Simulation summary

When the (100) face of ZnTe (P4₂/mnm, #136) (14.8 Å thick film) is calculated with LDA, the electron affinity is 4.12 eV. Experiment gives ZnTe (F-43m) an electron affinity of 3.5 eV (300 K).